At the r2SCAN level, orthorhombic Ca<sub>5</sub>P<sub>9</sub> in #43 shows a Ca 3d PDOS at E<sub>F</sub> (states/eV/Ca atom) of 0.19 and a P 3p PDOS at E<sub>F</sub> (states/eV/P atom) of 0.34.
According to r2SCAN, monoclinic W<sub>3</sub>Ti<sub>2</sub>Si<sub>4</sub> in #14 has a Ti 3d PDOS at E<sub>F</sub> (states/eV/Ti atom) of 1.07, a W 5d PDOS at E<sub>F</sub> (states/eV/W atom) of 0.78 and a Si 3p PDOS at E<sub>F</sub> (states/eV/Si atom) of 0.097.
According to r2SCAN, tetragonal Sn<sub>2</sub>Y<sub>3</sub> in #127 has an Y 4d PDOS at E<sub>F</sub> (states/eV/Y atom) of 0.94, a Sn 5s PDOS at E<sub>F</sub> (states/eV/Sn atom) of 0.032 and a Sn 5p PDOS at E<sub>F</sub> (states/eV/Sn atom) of 0.41.
According to r2SCAN, tetragonal GaZn<sub>4</sub>Ag<sub>3</sub>Ba<sub>2</sub> in #115 has a Ba 5d PDOS at E<sub>F</sub> (states/eV/Ba atom) of 0.83, an Ag 4d PDOS at E<sub>F</sub> (states/eV/Ag atom) of 0.038, a Zn 3d PDOS at E<sub>F</sub> (states/eV/Zn atom) of 0.006, a Ga 4s PDOS at E<sub>F</sub> (states/eV/Ga atom) of 0.040 and a Ga 4p PDOS at E<sub>F</sub> (states/eV/Ga atom) of 0.76.
According to r2SCAN, tetragonal AlGa<sub>2</sub>Y<sub>2</sub> in #127 has an Y 4d PDOS at E<sub>F</sub> (states/eV/Y atom) of 0.75, a Ga 4s PDOS at E<sub>F</sub> (states/eV/Ga atom) of 0.033, a Ga 4p PDOS at E<sub>F</sub> (states/eV/Ga atom) of 0.38 and an Al 3p PDOS at E<sub>F</sub> (states/eV/Al atom) of 0.19.
At the r2SCAN level, Sc3AgO in Cmcm shows a Sc 3d PDOS at E<sub>F</sub> (states/eV/Sc atom) of 1.09, an Ag 4d PDOS at E<sub>F</sub> (states/eV/Ag atom) of 0.081 and an O 2p PDOS at E<sub>F</sub> (states/eV/O atom) of 0.036.
According to r2SCAN+rVV10, hexagonal Cu<sub>2</sub>Ba<sub>2</sub>SbP in #187 has a Ba 5d PDOS at E<sub>F</sub> (states/eV/Ba atom) of 0.27, a Cu 3d PDOS at E<sub>F</sub> (states/eV/Cu atom) of 0.039, a Sb 5s PDOS at E<sub>F</sub> (states/eV/Sb atom) of 0.002, a Sb 5p PDOS at E<sub>F</sub> (states/eV/Sb atom) of 0.21 and a P 3p PDOS at E<sub>F</sub> (states/eV/P atom) of 0.029.
At the r2SCAN+rVV10 level, tetragonal La<sub>4</sub>GeAs<sub>2</sub> in #122 shows a La 5d PDOS at E<sub>F</sub> (states/eV/La atom) of 1.44, a La 4f PDOS at E<sub>F</sub> (states/eV/La atom) of 0.13, a Ge 4s PDOS at E<sub>F</sub> (states/eV/Ge atom) of 0.009, a Ge 4p PDOS at E<sub>F</sub> (states/eV/Ge atom) of 0.21, an As 4s PDOS at E<sub>F</sub> (states/eV/As atom) of 0.010 and an As 4p PDOS at E<sub>F</sub> (states/eV/As atom) of 0.13.
According to r2SCAN, monoclinic YbH<sub>2</sub>P<sub>2</sub>O<sub>7</sub> in #15 has an Yb 5d PDOS at E<sub>F</sub> (states/eV/Yb atom) of 0.00, an Yb 4f PDOS at E<sub>F</sub> (states/eV/Yb atom) of 0.94, a H 1s PDOS at E<sub>F</sub> (states/eV/H atom) of 0.00, a P 3p PDOS at E<sub>F</sub> (states/eV/P atom) of 0.001 and an O 2p PDOS at E<sub>F</sub> (states/eV/O atom) of 0.001.
At the r2SCAN level, tetragonal AlIn<sub>2</sub>Ti<sub>3</sub> in #123 shows a Ti 3d PDOS at E<sub>F</sub> (states/eV/Ti atom) of 0.90, an In 5s PDOS at E<sub>F</sub> (states/eV/In atom) of 0.009, an In 5p PDOS at E<sub>F</sub> (states/eV/In atom) of 0.10 and an Al 3p PDOS at E<sub>F</sub> (states/eV/Al atom) of 0.11.
According to r2SCAN+rVV10, tetragonal AuLa<sub>5</sub>Te<sub>4</sub> in #87 has a La 5d PDOS at E<sub>F</sub> (states/eV/La atom) of 0.58, a La 4f PDOS at E<sub>F</sub> (states/eV/La atom) of 0.083, an Au 5d PDOS at E<sub>F</sub> (states/eV/Au atom) of 0.050, a Te 5s PDOS at E<sub>F</sub> (states/eV/Te atom) of 0.003 and a Te 5p PDOS at E<sub>F</sub> (states/eV/Te atom) of 0.048.
At the r2SCAN level, hexagonal Sn<sub>3</sub>PdCa<sub>3</sub>Ge<sub>2</sub> in #189 shows a Ca 3d PDOS at E<sub>F</sub> (states/eV/Ca atom) of 0.21, a Pd 4d PDOS at E<sub>F</sub> (states/eV/Pd atom) of 0.32, a Sn 5s PDOS at E<sub>F</sub> (states/eV/Sn atom) of 0.11, a Sn 5p PDOS at E<sub>F</sub> (states/eV/Sn atom) of 0.33, a Ge 4s PDOS at E<sub>F</sub> (states/eV/Ge atom) of 0.071 and a Ge 4p PDOS at E<sub>F</sub> (states/eV/Ge atom) of 0.28.
According to r2SCAN, TaCo4B2 in Cmmm has a Ta 5d PDOS at E<sub>F</sub> (states/eV/Ta atom) of 0.38, a Co 3d PDOS at E<sub>F</sub> (states/eV/Co atom) of 0.67 and a B 2p PDOS at E<sub>F</sub> (states/eV/B atom) of 0.12.
According to r2SCAN, orthorhombic RhNbTa<sub>2</sub> in #40 has a Ta 5d PDOS at E<sub>F</sub> (states/eV/Ta atom) of 0.37, a Nb 4d PDOS at E<sub>F</sub> (states/eV/Nb atom) of 0.47 and a Rh 4d PDOS at E<sub>F</sub> (states/eV/Rh atom) of 0.32.
At the r2SCAN level, monoclinic In<sub>3</sub>Ag<sub>2</sub>Ca<sub>2</sub> in #12 shows a Ca 3d PDOS at E<sub>F</sub> (states/eV/Ca atom) of 0.43, an Ag 4d PDOS at E<sub>F</sub> (states/eV/Ag atom) of 0.047, an In 5s PDOS at E<sub>F</sub> (states/eV/In atom) of 0.061 and an In 5p PDOS at E<sub>F</sub> (states/eV/In atom) of 0.43.
At the r2SCAN level, tetragonal BiRh<sub>2</sub>Sr<sub>5</sub> in #140 shows a Sr 4d PDOS at E<sub>F</sub> (states/eV/Sr atom) of 0.37, a Rh 4d PDOS at E<sub>F</sub> (states/eV/Rh atom) of 0.28, a Bi 6s PDOS at E<sub>F</sub> (states/eV/Bi atom) of 0.039 and a Bi 6p PDOS at E<sub>F</sub> (states/eV/Bi atom) of 0.23.
At the r2SCAN level, Hf2ZrGaN in Cmcm shows a Hf 5d PDOS at E<sub>F</sub> (states/eV/Hf atom) of 0.70, a Zr 4d PDOS at E<sub>F</sub> (states/eV/Zr atom) of 0.68, a Ga 4s PDOS at E<sub>F</sub> (states/eV/Ga atom) of 0.015, a Ga 4p PDOS at E<sub>F</sub> (states/eV/Ga atom) of 0.16 and a N 2p PDOS at E<sub>F</sub> (states/eV/N atom) of 0.048.
At the r2SCAN+rVV10 level, tetragonal gadolinium ditelluride in #129 shows a Gd 5d PDOS at E<sub>F</sub> (states/eV/Gd atom) of 0.097, a Gd 4f PDOS at E<sub>F</sub> (states/eV/Gd atom) of 0.065, a Te 5s PDOS at E<sub>F</sub> (states/eV/Te atom) of 0.011 and a Te 5p PDOS at E<sub>F</sub> (states/eV/Te atom) of 0.20.
According to r2SCAN+U, monoclinic Rh<sub>2</sub>NiLi<sub>2</sub>O<sub>6</sub> in #12 has a Ni 3d PDOS at E<sub>F</sub> (states/eV/Ni atom) of 0.22, a Rh 4d PDOS at E<sub>F</sub> (states/eV/Rh atom) of 0.78 and an O 2p PDOS at E<sub>F</sub> (states/eV/O atom) of 0.22.
At the r2SCAN level, Zr5Ga4 in P63/mcm shows a Zr 4d PDOS at E<sub>F</sub> (states/eV/Zr atom) of 1.13, a Ga 4s PDOS at E<sub>F</sub> (states/eV/Ga atom) of 0.017 and a Ga 4p PDOS at E<sub>F</sub> (states/eV/Ga atom) of 0.41.
According to r2SCAN, monoclinic Zr<sub>3</sub>CTe<sub>3</sub> in #11 has a Zr 4d PDOS at E<sub>F</sub> (states/eV/Zr atom) of 0.44, a C 2p PDOS at E<sub>F</sub> (states/eV/C atom) of 0.039, a Te 5s PDOS at E<sub>F</sub> (states/eV/Te atom) of 0.003 and a Te 5p PDOS at E<sub>F</sub> (states/eV/Te atom) of 0.15.
At the r2SCAN level, tetragonal Sn<sub>2</sub>ZnMgBa in #119 shows a Ba 5d PDOS at E<sub>F</sub> (states/eV/Ba atom) of 0.21, a Zn 3d PDOS at E<sub>F</sub> (states/eV/Zn atom) of 0.005, a Sn 5s PDOS at E<sub>F</sub> (states/eV/Sn atom) of 0.022 and a Sn 5p PDOS at E<sub>F</sub> (states/eV/Sn atom) of 0.21.
According to r2SCAN, Y3ZrAg2 in P4/mmm has an Y 4d PDOS at E<sub>F</sub> (states/eV/Y atom) of 0.83, a Zr 4d PDOS at E<sub>F</sub> (states/eV/Zr atom) of 1.07 and an Ag 4d PDOS at E<sub>F</sub> (states/eV/Ag atom) of 0.052.
At the r2SCAN level, tetragonal Co<sub>4</sub>U<sub>3</sub>Ge<sub>7</sub> in #139 shows a U 6d PDOS at E<sub>F</sub> (states/eV/U atom) of 0.44, a U 5f PDOS at E<sub>F</sub> (states/eV/U atom) of 1.45, a Co 3d PDOS at E<sub>F</sub> (states/eV/Co atom) of 0.62, a Ge 4s PDOS at E<sub>F</sub> (states/eV/Ge atom) of 0.031 and a Ge 4p PDOS at E<sub>F</sub> (states/eV/Ge atom) of 0.21.